First-principles data

We ran DFT-PBE on Li5LaSi4 (P4/m) (remark: doubtful: the cell and its end members may not have kept one structure) and found that its energy of mixing from La3Si2 and Li3Si2 in the P4/mbm structure is 106.5 meV/atom. When Pb incorporated on the As sublattice in Tl₂As₂SnS₆ (P3̄) (1 out of 6) is calculated with DFT-r2SCAN, the net spin moment of the cell is 0.998 μB and the largest spin moment on one atom is 0.074 μB. We ran DFT-PBEsol on AgAuIn₂O₄ (P6̄m2) and found that its calculated band gap is 0.0 eV. When the (010) facet of ScCu₂InO₄ (C2/m) (slab thickness = 4.9 Å) is calculated with HSEsol, the calculated band gap is 1.8 eV. When Li₂AgSb (Cmcm) is calculated with PET-OMat-S (machine-learned potential), the energy of formation is -0.4 eV per atom. When Sn incorporated on the Bi sublattice in InCo₃BiS₂ (R3̄m) (1 out of 4) is calculated with DFT-PBEsol, the density of states within about 0.4 eV of the Fermi level is 0.556 states/eV per atom, the spin polarisation near the Fermi level is 4.50 %, the net spin moment of the cell is 2.374 μB and the largest spin moment on one atom is 0.229 μB. We ran PET-OMAD-S (machine-learned potential) on the (100) facet of InAl₆ (C2/m) (slab thickness = 14.2 Å) and found that its surface energy is 0.9 J/m². We ran DFT-PBEsol on BaCa (Pm3̄m) and found that its density of states within about 0.2 eV of the Fermi level is 1.681 states/eV per atom and its mean Fermi velocity is 2.491 10⁵ m/s. We ran DFT-PBE on ZrTaB₂ (R3̄m) and found that its energy of formation is -0.6 eV per atom. We ran DFT-PBE on a neutral missing Nb atom in Ta₃NbC₄ (Cmmm) (32-atom supercell) and found that its density of states within about 0.4 eV of the Fermi level is 0.308 states/eV per atom. We ran r²SCAN+D3(BJ) on a neutral missing Al atom (site 1 of 2) in NaLiAl₂Se₄ (C222₁) (pure-element reservoirs, 32-atom supercell) and found that its defect formation energy is 5.1 eV. When NaLiTaNbO₆ (R3) is calculated with DFT-PBE, the hole mass (harmonic mean over directions) is 2.774 m_e. When a 2D sheet of NbS₂ is calculated with DFT (LDA), the density of states within about 0.4 eV of the Fermi level is 0.695 states/eV per atom. When a 2D sheet of SnGeS₂ (Pmc2₁) (4L) is calculated with DFT-PBE (remark: doubtful), the ionization potential is 3.6 eV. We ran HSEsol on Te substituting for I (site 1 of 3) in Pb2SnI6 (P-3m1) (1 in 24) and found that its net spin moment of the cell is 1 μB and its largest spin moment on one atom is 0.314 μB. When a neutral missing N atom (next to 6 Mo) in WMo₃N₄ (P6̄m2) (32-atom supercell) is calculated with DFT-PBEsol, the density of states within about 0.4 eV of the Fermi level is 0.411 states/eV per atom.